Task: estimate the r2SCAN meta-GGA result for the copper interstitial in rutile SnO<sub>2</sub> in P4<sub>2</sub>/mnm, #136 (+2 charge state with 1 unpaired e⁻).
Answer: Cu–O interatomic distance (2 closest O neighbours) 1.85 Å, harmonic copper–oxygen stretch constant for the 2 closest oxygen atoms 14.1 eV/Å², 3rd to 6th shortest Cu–O interatomic distance 2.21 Å and Cu–O bond-stretching force constant k (3rd–6th closest O atoms) 1.1 eV/Å²